Calculated properties

porous organosilicate glass (SiCOH) with two methyl groups to three Si (modelled as Si27C18O45H54), reaction Si-CH3 + H2 → Si-H + CH4 of one molecule with one Si-CH3 bond, at one 1.83 Å bond picked as typical, with the attacked Si bonded to 3 O and 1 C, and the leaving C to 3 H and 1 Si at angles of 110°, 110° and 112° to the bond, at the transition state by r²SCAN+rVV10 (remark: the glass is a bond-switching model; other bonds change too) → imaginary frequency (rest of the glass fixed) 1311 cm^-1, Si···C separation of the attacked centre and the leaving atom 2.17 Å, Si(attacked)–H(attacking, from the molecule) distance 1.66 Å, H···H distance (attacking atom of the molecule to transferred atom) 1.12 Å, internuclear distance r from the migrating H to the leaving-group C 1.37 Å